First-principles data

Calculations on the reaction CH2C(CH2)CHO* + O* → CH2C(CH2)CO* + OH* on Ru(10-11) with rev-vdW-DF2 (remark: not checked against measurements) yield a reaction energy (each species adsorbed separately) of 0.42 eV.
Calculations on the reaction [C4H9S]* + TaCl5 → Cl* + [C4H9S]TaCl4* at a full inhibitor layer of butanethiol (bound by BuSH → C4H9S* + ½ H2; 5.9 per nm²), less one molecule per cell, on bare Mo(110) (1.54 nm² cell) with optB88-vdW//r²SCAN+rVV10 (remark: not checked against measurements; other bonds change too; the separated products may be too high) yield a reaction energy (from the separated reactants to the separated products) of 1.50 eV.